Simulation summary

Q: What does r2SCAN meta-GGA give for K$_2$AgCuF$_6$ in C2/m, No. 12?
A: The largest local moment is 1.03 μ_B, the magnetisation μ$_{0M}$ is 0.00 T and the energy advantage of parallel spin alignment over the best alternative arrangement is -65 meV per magnetic atom.

Q: What does r2SCAN meta-GGA give for BaTe$_2$O$_6$ in Cmcm, No. 63?
A: The atomic volume is 14.7 Å^3/atom.

Q: What does r2SCAN+D4 give for lithium dihydrogen phosphate in C222, No. 21?
A: The ΔH$_f$ is -1.94 eV per atom.
As measured, LiH2PO4 (Pna21) has a formation enthalpy of -2.0555 eV/atom (298 K).

Task: estimate the DFT (PBE) result for ZrNiGa in P-62m, No. 189.
Answer: incompressibility 142 GPa

Task: estimate the r2SCAN+U result for CaCrF$_4$ in P4/mcc, No. 124.
Answer: density 3.33 g/cc and energy relative to competing phases 142 meV per atom

Q: What does HSE06 hybrid DFT give for monazite-type calcium sulfate in P2$_1$/c, No. 14?
A: The computed E$_g$ (direct) is 8.21 eV.

Q: What does DFT (PBE) give for VCoB$_3$ in Cmcm, No. 63?
A: The ΔH$_f$ is -0.62 eV per atom.

Task: estimate the r2SCAN meta-GGA result for CaCu$_4$MgO$_8$ in I-4, No. 82.
Answer: ΔH$_f$ -1.39 eV per atom

Task: estimate the r2SCAN meta-GGA result for TiCrNi$_3$Si in R3m, No. 160.
Answer: ΔH$_f$ -0.50 eV per atom

Q: What does HSE06 hybrid DFT give for BaI2 in P-62m?
A: The computed E$_g$ (direct) is 3.96 eV.

Task: estimate the DFT (PBE) result for LiCrMoF$_6$ in C2/c, No. 15.
Answer: ΔH$_f$ -2.36 eV per atom

Task: estimate the r2SCAN+rVV10 result for Na$_4$TlCl$_5$ in C2/m, No. 12.
Answer: Tl-s weight at the VB edge 34 %

Task: estimate the r2SCAN+rVV10 result for ordered Hg$_{0.5}$Cd$_{0.5}$O in C2/m, No. 12.
Answer: rigidity modulus 23 GPa and modulus of elasticity in tension 62 GPa

Task: estimate the r2SCAN meta-GGA result for rubidium tribromide in P6$_2$22, No. 180.
Answer: total magnetic moment per atom 0.00 μ_B/atom

Task: estimate the r2SCAN meta-GGA result for BaC$_6$ in R-3m, No. 166.
Answer: rigidity modulus 94 GPa and modulus of elasticity in tension 233 GPa

Task: estimate the r2SCAN meta-GGA result for Mn3NiSi4 in R3.
Answer: density 6.09 g/cc, energy relative to competing phases 36 meV per atom, cohesive energy 4.46 eV per atom and DOS at E$_F$ 0.54 per eV per atom

Task: estimate the r2SCAN meta-GGA result for Fe2CoPdN in P4/mmm.
Answer: total magnetic moment per atom 0.00 μ_B/atom

Task: estimate the HSE06 hybrid DFT result for SrTaBO$_5$ in C2/c, No. 15.
Answer: computed electronic band gap 4.66 eV

Task: estimate the DD-r2SCANH with spin-orbit coupling result for KCu$_3$Se$_2$ in C2/m, No. 12.
Answer: DD-r²SCANH direct–fundamental gap difference E$_g$,dir − E$_g$ 0.01 eV

Task: estimate the HSEsol result for Na2Al3AsTe4 in P1.
Answer: atomic volume 30.6 Å^3/atom

Q: What does DFT (PBEsol) give for Ba$_4$CaHgBi$_4$ in I222, No. 23?
A: The computed E$_g$ (direct) is 0.33 eV.

Task: estimate the r2SCAN+U result for NbVF$_6$ in P6$_3$/mmc, No. 194.
Answer: largest local moment 2.23 μ_B, magnetisation μ$_{0M}$ 0.00 T and energy advantage of parallel spin alignment over the best alternative arrangement -16 meV per magnetic atom

Task: estimate the r2SCAN+U result for Y$_2$MnCrO$_6$ in P2$_1$/c, No. 14.
Answer: atomic volume 11.1 Å^3/atom

Q: What does HSE06 hybrid DFT give for Cs$_2$RhF$_5$ in P4/mmm, No. 123?
A: The computed E$_g$ (direct) is 2.70 eV.

Q: What does r2SCANh give for Bi$_2$CuO$_2$Br$_3$ in Imm2, No. 44?
A: The atomic volume is 21.5 Å^3/atom.

Task: estimate the r2SCAN+U result for calcium ferrate(IV) in P2$_1$/m, No. 11.
Answer: total magnetic moment per atom 0.00 μ_B/atom

Q: What does r2SCAN meta-GGA give for Ti$_2$MnRh$_5$B$_2$ in P4/mbm, No. 127?
A: The density is 8.99 g/cc, the energy relative to competing phases is 47 meV per atom, the cohesive energy is 5.92 eV per atom and the DOS at E$_F$ is 0.34 per eV per atom.

Q: What does r2SCAN+U+rVV10 give for Cs$_2$InCrCl$_6$ in Fm-3m, No. 225?
A: The largest local moment is 2.91 μ_B, the magnetisation μ$_{0M}$ is 0.00 T and the energy advantage of parallel spin alignment over the best alternative arrangement is -28 meV per magnetic atom.

Q: What does r2SCAN meta-GGA give for RbCuH$_2$ in C2/c, No. 15?
A: The ΔH$_f$ is -0.20 eV per atom.

Q: What does r2SCAN+U+rVV10 give for manganese(II) oxide in P4$_2$/mnm, No. 136?
A: The total magnetic moment per atom is 0.00 μ_B/atom.

Task: estimate the r2SCAN+rVV10 result for FeSbSe in P2$_1$/c, No. 14.
Answer: computed electronic band gap 0.72 eV

Q: What does r2SCAN meta-GGA give for Na2PbTiO4 in Pc (no spin)?
A: The atomic volume is 16.1 Å^3/atom.